Calculated properties

Compound  System  Functional  Remark  Result
titanium on the gallium site with added hydrogen near the interface of a-Al2O3 on a-InGa3Zn2O8  2.2 Å into the amorphous InGa3Zn2O8 from interface 1  HSE06 hybrid DFT  one site in one model  total spin magnetization in charge state +1 1 Bohr magnetons; largest atomic Hirshfeld spin population, on Ti, charge state +1 0.83 Bohr magnetons
bare Pt(111)  reaction MoCl5 → MoCl4* + Cl* at a full inhibitor layer of aniline (bound by aniline → aniline*; 1.8 per nm²), less one molecule per cell,, 1.67 nm² cell, gas at 10 Pa  transition-state theory on optB88-vdW//r²SCAN+rVV10  not checked against measurements; its electronic state is in doubt; with estimated vibrations  log10(k_rev/s⁻¹) at 400 °C 10.4
the reaction Ru(acac)2* → Ru(CH3C(O)CC(CH3)O)(acac)* + H* on Al-terminated RuAl(100)  acac: acetylacetonate  r²SCAN+rVV10//rev-vdW-DF2  the same calculation in rev-vdW-DF2 missed its lab check; the barrier may be too low, as DFT didn't follow the whole path  activation energy from the adsorbed reactant 2.14 eV
NH3-facilitated water attack on cluster-modeled SiGe (Si(GeH3)(OH)2-GeH3) with Si-Ge bond rupture in an aqueous medium  3 further explicit waters, etchant at 1 mol/L, an alternative to the lowest path found, associative path  r²SCAN-D4/SMD//B3LYP-D4  this method missed its lab check; ωB97M-V's barriers for Ge and SiGe are far above those from measured etch rates  largest free energy barrier at 25 °C measured from the reactants or any preceding minimum 51.7 kJ/mol
gas-phase reaction Si(nBu)F3 → SiF3 + nBu  -  a collision-limit estimate on PBE0-D3(BJ)  not checked against measurements  log10 of the upper limit to the high-pressure-limit rate constant (s⁻¹) at 200 °C -23.5; log10 of the upper limit to the high-pressure-limit rate constant (s⁻¹) at 300 °C -15.9; log10 of the upper limit to the high-pressure-limit rate constant (s⁻¹) at 400 °C -10.5
gas-phase reaction SiCl3(iPr-amd) → SiCl3 + iPr-amd  iPr-amd: N,N'-diisopropylacetamidinato  PBE0-D3(BJ)  -  smallest Si-N interatomic distance to the leaving ligand in the reactant 1.797 angstrom; maximum Si–N bond distance to the dissociating ligand in the undissociated reactant 1.963 angstrom; total bond order to the leaving ligand (Wiberg-Mayer analysis) 1.10; net Bader charge on the leaving group in the reactant -0.71 e; electronic dissociation energy to unrelaxed fragments 523 kJ/mol
bis(N,N'-diisopropylacetamidinato)manganese adsorbed on hydroxylated α-Al2O3(0001), with 15.3 bridging OH per nm²  coverage 0.73 per nm², intact  ωB97M-V//r²SCAN+rVV10  not checked against measurements  adsorption energy, defined as E(adsorbate/surface) − E(surface) − E(free adsorbate) -1.39 eV
clean Si(001)-(2×1) surface with one C substituted just below the reaction site  reaction AsH3(g) → AsH2* + H* (dissociative adsorption) at the two atoms of one dimer (bare Si and bare Si), 2.36 nm² cell  transition-state theory on rev-vdW-DF2//r²SCAN+rVV10  r2SCAN+rVV10 missed its lab check on barriers  log10[k(800 °C)/s⁻¹], starting from the adsorbed state 10.6; log10[k(1000 °C)/s⁻¹], starting from the adsorbed state 10.9